Computed values

compound  space group  theory  incompressibility [GPa]
ordered CdSn0.5Si0.5Sb2  I-42m  PBEsol  47
ordered SnS0.4Se0.4Te0.2  R3m  PBEsol  55